Crystal & System & Functional & Closest Cu-N separation between the central atom and its ligands [Å] & Largest Cu-N separation between central Cu and a ligand N [Å] & IAO charge on the central Cu [e] & Atoms-in-molecules (AIM) charge of the central Cu atom [e] \\
\hline
gaseous Cu(Me-amd) & Me-amd: N,N'-dimethylacetamidinato & PBE0-D3(BJ) & 1.998 & 2.003 & 0.61 & 0.57 \\